First-principles data

Q: What does GGA-PBEsol give for Al$_{5}$InGa$_{2}$Sb$_{2}$As$_{6}$ (space group Pm) (ε = +2% along [010], all other strain components zero)?
A: The hole effective mass (harmonic mean over directions) is 0.302 m0, the strain energy is 3.366 meV/atom and the uniaxial stress (tension positive) is 2.219 GPa.

Q: What does GGA-PBE give for CdSc$_{2}$Si$_{2}$O$_{8}$ (space group P-3c1) (remark: doubtful)?
A: The hole effective mass (harmonic mean over directions) is 3.140 m0.

Task: estimate the GGA-PBEsol result for SiWO$_{5}$ (space group I4mm) (remark: doubtful).
Answer: hole effective mass (harmonic mean over directions) 1.352 m0

Q: What does r²SCAN give for Cd7SeSTe5 (space group Cm, no. 8) (using the Hg7SeSTe5 cell parameters)?
A: The hole effective mass (harmonic mean over directions) is 0.218 m0.

Q: What does AM05 give for Sr$_{2}$ZrPbO$_{6}$ (space group P4/mmm) (remark: doubtful)?
A: The hole effective mass (harmonic mean over directions) is 1.436 m0.

Q: What does LDA give for MgSnO$_{2}$ (space group P4mm) (remark: doubtful)?
A: The hole effective mass (harmonic mean over directions) is 1.662 m0.

Task: estimate the MS2 result for YScAlN$_{3}$ (space group C2/m).
Answer: hole effective mass (harmonic mean over directions) 0.384 m0

Task: estimate the GGA-PBEsol result for ScInAlN$_{3}$ (space group P3m1) (P3m1 configuration, 25% heteroatomic pairs).
Answer: hole effective mass (harmonic mean over directions) 0.837 m0, Hill shear modulus 127.8 GPa, Hill-averaged Young's modulus 319.6 GPa, highest phonon frequency at q = 0 for the cell used in the calculation 707.6 1/cm, E$_{rel}$ (reference: P-3m1 ordering, 33% unlike pairs) -3.756 meV/atom and ν (Hill average) 0.250

Task: estimate the GGA-PBE result for BaSrTi2O6 (space group P4/mmm) (+1.5% uniaxial strain along [001]) (remark: doubtful).
Answer: hole effective mass (harmonic mean over directions) 1.181 m0

Q: What does LDA give for scandium niobate (ScNbO$_{4}$) (space group P-4m2)?
A: The hole effective mass (harmonic mean over directions) is 1.182 m0.

Task: estimate the vdW-DF result for Li$_{2}$H$_{2}$SbCl (space group Pm).
Answer: hole effective mass (harmonic mean over directions) 0.476 m0

Task: estimate the RPBE result for Pb$_{2}$ZnSTe$_{2}$ (space group P3m1).
Answer: hole effective mass (harmonic mean over directions) 0.548 m0